Simulation summary

1. amorphous InGaZnO<sub>4</sub> surface with OH at an areal density of 6.9 nm⁻², surface Zn atom (bonded to 5 O; 2.5 Å below the adsorbate-free surface's top heavy atom) beside reacted AlMe3 (split into C2H6Al (on O) and CH3 (on Ga)), surface coverage 0.86 nm⁻²: r2SCAN ΔSCF on r2SCAN+rVV10 geometries (remark: its lab check passed, but had no case like this; one small patch, and a learned potential made the glass; the surface is metastable, as it has a lower form; other products may be lower) core-level Zn 2p3/2 binding-energy shift (relative to the substrate's own line) 0.07 eV, initial-state part of the Zn 2p3/2 shift (relative to the substrate's own line) -0.17 eV, final-state (screening) part of the Zn 2p3/2 shift (relative to the substrate's own line) 0.24 eV
2. gas-phase electron–RhI(CO)<sub>3</sub> collision process yielding the Rh(CO)<sub>3</sub>⁺ fragment ion, a neutral I atom and 2 free electrons: r2SCAN-D4//ωB97X-D3(BJ) (remark: not checked against measurements) thermochemical threshold energy at 0 K 10.42 eV